Simulation summary

SrZnO2 (strontium zincate) (space group No. 62), F on the O site, Wyckoff position 4c at (0.26, 0.25, 0.46), growth conditions giving the defect its lowest formation energy
functional: r²SCAN with HSE06 band edges
charge-state +1 formation energy (EF at the VB maximum): -1.51 eV
charge-state -1 formation energy (EF at the VB maximum): 5.87 eV

HfVF6 (space group C2/m), (100) surface, ending in half a plane of F over 2 F and HfV
functional: r²SCAN+U
outward relaxation of surface F atoms relative to the slab center: -0.01 Å

CsLiHgS2 (space group Cmme), Cs on Hg's site
functional: r²SCAN+rVV10 with HSE06 band edges
acceptor ionization energy (-/0): 2.00 eV
trap depth Ec − Et (-/0): 1.49 eV

inverse perovskite AlNSc3, neutral missing Al atom, Al-rich growth conditions
functional: r2SCAN meta-GGA
energy of formation: 4.1 eV

Al3Cs2F12Na (space group No. 166), (01-12) surface plane, top layer 2 F, then F, from the bulk band edges
functional: r2SCAN meta-GGA
ionisation energy: 9.2 eV

Co3Ga (space group No. 225), (111) surface plane, top layer Ga, then Co
functional: r2SCAN meta-GGA
E_vac − EF: 4.5 eV

LiO2Pr (space group No. 14), antisite Li on the Pr sublattice
functional: r²SCAN with HSE06 band edges
remark: further charges may be stable
N_unpaired (excluding 4f, q = 0): 0.00
N_unpaired (excluding 4f, q = -1): 1
N_unpaired (excluding 4f, q = -2): 0.00

spinel Ni3O4, (311) surface plane, top layer 2 O (out of 3 O), then O and, on the other side, top layer O (out of 3 O), then Ni
functional: r2SCAN meta-GGA
average surface formation energy: 1.45 J/m²
average of the principal surface stresses (mean of both faces, tension positive): 1.7 N/m

orthorhombic silicon diphosphide (space group No. 55), H at an interstitial site
functional: r²SCAN+rVV10 with HSE06 band edges
trap level Et − Ev (-/+): 1.39 eV
trap depth Ec − Et (-/+): 0.49 eV

MoO12Se3Y2 (space group No. 2), Zr on the Y site, 2i site at (0.2, 0.18, 0.17), under the growth conditions most favorable for the defect
functional: r²SCAN with HSE06 band edges
remark: further charges may be stable
charge-state +1 formation energy (EF at the VB maximum): -1.69 eV
charge-state 0 formation energy (EF at the VB maximum): 1.51 eV

Al2AsSb (space group No. 122), O on the Sb site
functional: r²SCAN+rVV10 with HSE06 band edges
remark: further charges may be stable
ZPL energy for electron capture by the 0 charge state: 0.93 eV
E_rel (e⁻ capture at q = 0): 0.71 eV
mean phonon energy Eph for capture of an electron by the 0 charge state: 18 meV
lower bound on the electron–phonon coupling strength (Huang–Rhys S) for electron capture at defect charge 0: 39.5
classical activation energy for non-radiative electron capture by a centre of charge 0: 0.02 eV

Ba2GaNi2 (space group No. 166)
functional: r²SCAN+rVV10
vertical distance between the top and bottom atoms of a layer: 5.00 Å
relaxation strain of the exfoliated layer: 0.5 %
bulk interlayer spacing: 9.18 Å
shortest interatomic distance between layers: 4.03 Å

SrNb4O11 (space group P6322), O vacancy, site 12i at 0.06 0.44 0.65
functional: r²SCAN with HSE06 band edges
remark: further charges may be stable
spectral width of the emission at T = 300 K (h⁺ capture, initial q = +1): 0.58 eV

O4Sn2Ti (space group No. 135)
functional: r2SCAN meta-GGA
ΔHf: -2.2 eV/atom

CoS4V2 (space group No. 12), (110) surface plane, top layer S, then V
functional: r2SCAN meta-GGA
sphere-integrated magnetic moment of the topmost vanadium atoms: 0.85 μB
sphere-integrated magnetic moment of the topmost cobalt atoms: 2.05 μB

Ge0.875Ag0.125S (space group No. 62), random solid solution
functional: r²SCAN+rVV10
mixing energy: 24.9 meV per atom
alloy interaction parameter: 0.456 eV per shared site
net spin magnetization: 0.00 μ_B/atom
theoretical density: 4.39 g cm⁻³
departure of the cell volume from Vegard's law (positive if larger): -0.1 %

beta-trisilicon tetranitride, defect pair of Mg on the Si site and Ge on the Si site
functional: r2SCAN meta-GGA
remark: Ge_Si–Mg_Si(-2) is lower with its parts further apart; Ge_Si–Mg_Si(-4) has rearranged away from the named sites; some electrons of Ge_Si–Mg_Si(-4) may be the host's own; Ge_Si–Mg_Si(-4) may not be converged
trap level Et − Ev (4-/2-): 4.64 eV

Mg3Se2S (space group Cc), Mg vacancy, site 4a at 0.02 0.42 0.01
functional: r²SCAN+rVV10 with HSE06 band edges
remark: further charges may be stable
emission linewidth at 300 K for electron capture by the -1 charge state: 0.43 eV

C3H2KN5O5 (space group No. 14)
functional: HSE06 hybrid DFT
calculated monolayer band gap: 3.39 eV

Th3N4 (trithorium tetranitride) (space group No. 166), (10-11) surface plane, top layer N, then Th, from the bulk band edges
functional: HSE06 hybrid DFT
EA: 0.6 eV

Cu3Sb0.75As0.25S4 (space group I-42m), random alloy
functional: r2SCAN meta-GGA
remark: The semilocal gap was 0.08 eV narrower at other k-points than at the end members' valleys, so the gap is too wide by about that
ΔHf: -0.3 eV/atom

hexagonal lanthanum(III) hydroxide, (10-11) surface plane, top layer a half layer of H, then O, a half layer of H and O
functional: r2SCAN meta-GGA
mean tensile surface stress (τ11 + τ22)/2: 0.9 N/m

Bi4In2S9 (space group No. 165), missing Bi atom, 4d site at (1/3, 2/3, 0.02), at the chemical potential limit minimizing the defect formation energy
functional: r²SCAN+rVV10 with HSE06 band edges
remark: further charges may be stable
charge-state +1 formation energy (EF at the VB maximum): 1.04 eV
charge-state -1 formation energy (EF at the VB maximum): 1.64 eV
charge-state -3 formation energy (EF at the VB maximum): 2.34 eV

H6MgSr2 (space group No. 164), Li on the Sr site, in equilibrium with the host's decomposition products
functional: r²SCAN with HSE06 band edges
charge-state +1 formation energy (EF at the VB maximum): 0.84 eV
charge-state -1 formation energy (EF at the VB maximum): 3.48 eV

Co2GaGe2 (space group No. 164), (0001) surface plane, top layer Ge, then Co
functional: r2SCAN meta-GGA
outward relaxation of surface Ge atoms relative to the slab center: 0.00 Å

CuO5Ti2 (space group No. 15), (100) surface plane, top layer O, then Ti, from the bulk band edges
functional: r2SCAN meta-GGA
ionisation energy: 6.1 eV

P2S6Zn (space group No. 15), Dy on the Zn site
functional: HSE06 hybrid DFT
remark: 4f levels left out
trap level Et − Ev (0/+): 1.66 eV
donor ionization energy (0/+): 1.38 eV
acceptor ionization energy (-/0): 1.73 eV
trap depth Ec − Et (-/0): 1.31 eV

TiVF6 (space group Fm-3m), (100) surface, ending in F over TiVF4, from the bulk band edges
functional: r²SCAN+U
ionisation energy: 5.5 eV

stannite-type CZGS, antisite Ge on the Zn sublattice, in the growth limit that most favours this defect
functional: r²SCAN with HSE06 band edges
remark: further charges may be stable
formation energy with the Fermi level at midgap: 1.11 eV

BaBr6Th (space group No. 51), Br interstitial
functional: r²SCAN+rVV10 with HSE06 band edges
ZPL energy for electron capture by the 0 charge state: 2.63 eV
E_rel (e⁻ capture at q = 0): 0.95 eV
mean phonon energy Eph for capture of an electron by the 0 charge state: 23 meV
lower bound on the electron–phonon coupling strength (Huang–Rhys S) for electron capture at defect charge 0: 40.6
classical activation energy for non-radiative electron capture by a centre of charge 0: 0.75 eV
luminescence band maximum for radiative capture of an electron by the defect with charge 0: 1.68 eV

Ag2W2O7 (silver pyrotungstate) (space group No. 2), Cl on the O site, crystallographic site 2i, (x, y, z) = (0.17, 0.51, 0.7)
functional: r²SCAN with HSE06 band edges
zero-phonon line for hole capture in charge state 0: 2.12 eV
relaxation energy E_rel (hole capture, initial charge 0): 0.54 eV
average phonon energy for hole capture in charge state 0: 80 meV
lower bound on the HR factor for hole capture at charge 0: 6.8
classical barrier for nonradiative hole capture in charge state 0: 1.14 eV
Eem (radiative h⁺ capture, initial charge 0): 1.57 eV

Rh3Y4Zn (space group No. 47), (001) surface plane, top layer YZn, then YRh
functional: r2SCAN meta-GGA
E_vac − EF: 3.5 eV